Calculated properties

Calculations on electrons in the conduction band of RbY(SeO₃)Cl₂ (P1̄, no. 2) with HSE06 with spin–orbit coupling (remark: The electrons are so heavy that they may hop rather than move in bands, which the calculation assumes) yield a S at carrier concentration 1e+18 cm⁻³ and T = 900 K of -814 uV/K, a S at carrier concentration 1e+19 cm⁻³ and T = 900 K of -615 uV/K, a S at carrier concentration 1e+20 cm⁻³ and T = 900 K of -416 uV/K and a S at carrier concentration 1e+21 cm⁻³ and T = 900 K of -212 uV/K. Calculations on electrons in Cd4Al6MoO16 (I-43m) with HSE06 with spin–orbit coupling yield a S at carrier concentration 1e+18 cm⁻³ and T = 900 K of -552 uV/K, a S at carrier concentration 1e+19 cm⁻³ and T = 900 K of -354 uV/K and a S at carrier concentration 1e+20 cm⁻³ and T = 900 K of -170 uV/K. With HSE06 with spin–orbit coupling, we obtain for electrons in CsHgBr3 (P3121) a S at carrier concentration 1e+18 cm⁻³ and T = 900 K of -536 uV/K, a S at carrier concentration 1e+19 cm⁻³ and T = 900 K of -340 uV/K and a S at carrier concentration 1e+20 cm⁻³ and T = 900 K of -159 uV/K. With r2SCAN with spin–orbit coupling, we obtain for electrons in the conduction band of CuIn₂AsTe₂ (I4̄m2, no. 119) (remark: The undoped crystal's own electrons and holes change the coefficient by 10 μV/K or more up to 10¹⁸ per cm³ at 600 K and up to 10¹⁹ at 900 K, and the second set's often at heavier doping and lower temperature too. Those values hang on the gap, and on giving electrons and holes the same relaxation time. r2SCAN usually makes a gap too narrow. HSE06 gives these bands a gap of 0.44 eV) a S at carrier concentration 1e+18 cm⁻³ and T = 900 K of -96 uV/K and a S at carrier concentration 1e+19 cm⁻³ and T = 900 K of -139 uV/K. With r2SCAN with spin–orbit coupling, we obtain for electrons in the conduction band of Mg₂TaN₃ (Cmc2₁, no. 36) a S at carrier concentration 1e+18 cm⁻³ and T = 900 K of -710 uV/K, a S at carrier concentration 1e+19 cm⁻³ and T = 900 K of -512 uV/K, a S at carrier concentration 1e+20 cm⁻³ and T = 900 K of -317 uV/K and a S at carrier concentration 1e+21 cm⁻³ and T = 900 K of -142 uV/K. Calculations on hole carriers in La₆Ge₃S₁₄ (P3, no. 143) with HSE06 with spin–orbit coupling yield a S at carrier concentration 1e+18 cm⁻³ and T = 900 K of 669 uV/K, a S at carrier concentration 1e+19 cm⁻³ and T = 900 K of 470 uV/K, a S at carrier concentration 1e+20 cm⁻³ and T = 900 K of 270 uV/K and a S at carrier concentration 1e+21 cm⁻³ and T = 900 K of 51 uV/K. Calculations on hole carriers in chalcopyrite-type zinc silicon diphosphide with r2SCAN with spin–orbit coupling yield a S at carrier concentration 1e+18 cm⁻³ and T = 900 K of 698 uV/K, a S at carrier concentration 1e+19 cm⁻³ and T = 900 K of 501 uV/K, a S at carrier concentration 1e+20 cm⁻³ and T = 900 K of 308 uV/K and a S at carrier concentration 1e+21 cm⁻³ and T = 900 K of 140 uV/K. Calculations on electrons in CaPdSeO6 (P312) with r2SCAN with spin–orbit coupling yield a S at carrier concentration 1e+18 cm⁻³ and T = 900 K of -832 uV/K, a S at carrier concentration 1e+19 cm⁻³ and T = 900 K of -634 uV/K, a S at carrier concentration 1e+20 cm⁻³ and T = 900 K of -435 uV/K and a S at carrier concentration 1e+21 cm⁻³ and T = 900 K of -237 uV/K. Calculations on hole carriers in C₆H₈AgIN₂ (P1̄, no. 2) with r2SCAN with spin–orbit coupling yield a S at carrier concentration 1e+18 cm⁻³ and T = 900 K of 676 uV/K, a S at carrier concentration 1e+19 cm⁻³ and T = 900 K of 477 uV/K, a S at carrier concentration 1e+20 cm⁻³ and T = 900 K of 277 uV/K and a S at carrier concentration 1e+21 cm⁻³ and T = 900 K of 68 uV/K. With HSE06 with spin–orbit coupling, we obtain for hole carriers in BaSr(CO₃)₂ (C2/c, no. 15) a S at carrier concentration 1e+18 cm⁻³ and T = 900 K of 772 uV/K, a S at carrier concentration 1e+19 cm⁻³ and T = 900 K of 574 uV/K, a S at carrier concentration 1e+20 cm⁻³ and T = 900 K of 376 uV/K and a S at carrier concentration 1e+21 cm⁻³ and T = 900 K of 177 uV/K. Calculations on hole carriers in La₃BiO₇ (Cmcm, no. 63) with r2SCAN with spin–orbit coupling yield a S at carrier concentration 1e+18 cm⁻³ and T = 900 K of 771 uV/K, a S at carrier concentration 1e+19 cm⁻³ and T = 900 K of 573 uV/K, a S at carrier concentration 1e+20 cm⁻³ and T = 900 K of 375 uV/K and a S at carrier concentration 1e+21 cm⁻³ and T = 900 K of 182 uV/K. Calculations on hole carriers in Ba₂Ag₂AsP (P6̄m2, no. 187) with r2SCAN with spin–orbit coupling (remark: The undoped crystal's own electrons and holes change the coefficient by 10 μV/K or more up to 10¹⁸ per cm³ at 600 K and up to 10¹⁹ at 900 K, and the second set's often at heavier doping and lower temperature too. Those values hang on the gap, and on giving electrons and holes the same relaxation time. r2SCAN usually makes a gap too narrow. HSE06 gives these bands a gap of 0.74 eV) yield a S at carrier concentration 1e+18 cm⁻³ and T = 900 K of 133 uV/K, a S at carrier concentration 1e+19 cm⁻³ and T = 900 K of 245 uV/K and a S at carrier concentration 1e+20 cm⁻³ and T = 900 K of 162 uV/K.